Computed values

Within LAK on r2SCAN geometries, an In atom (bonded to 6 O at 2.03 to 2.39 Å) in amorphous phase of InGaZnO₄ (270 K/ps quench) (pristine, quenched model 1) (remark: such values missed their lab check, which had only other elements; a learned potential made the glass) is found to have a ¹¹⁵In NQCC (C_Q) of -270 MHz.